Computed values

F6 Mg1 Sn1 [Fm-3m] / r²SCAN / band gap Eg neglecting spin-orbit coupling (r2SCAN) 6.13 eV